Simulation summary

Task: estimate the one-shot HSE06 on r2SCAN+rVV10 orbitals and geometries result for an unsupported 8-cation-layer (101) slab cleaved from ferroelectric o-HfO2 (Pca21) (top and bottom surfaces each with 5 adsorbed H2O per 36 Å² cell, polar direction c) (remark: this method missed its lab check; some molecules are loosely bound and turn easily; sensitive to the arrangement of H; the k-mesh can miss a band edge).
Answer: bulk-referenced ionization potential of the positively polarized surface 5.24 eV